Task: estimate the DFT (PBEsol) result for PtRuW₂ (space group P4/mmm, no. 123) (remark: doubtful).
Answer: density of states within about 0.2 eV of the Fermi level 0.475 states/eV per atom